DFT results

Within r²SCAN, SmPtSn in Pnma (remark: 4f moments left out) is found to have a magnetization M of 0.0 μB/atom.
BeSnSb2 in I-42d was studied in r2SCAN+rVV10, where its magnetization M equals 0.0 μB/atom.
Within r²SCAN, the (311) surface of Hg27PS26 in F-43m is found to have a γ_surf of 0.4 J/m².
The (110) surface of Hg2SeS in P-4m2 was studied in r²SCAN, where its γ_surf equals 0.1 J/m².